orthorhombic thorium molybdenum boride (ThMoB$_{4}$) (Cmmm) by r²SCAN => formation enthalpy -0.60 eV atom⁻¹
tetragonal Na$_{2}$ZnNCl (P4/mmm) by r²SCAN+rVV10 => formation enthalpy -0.86 eV atom⁻¹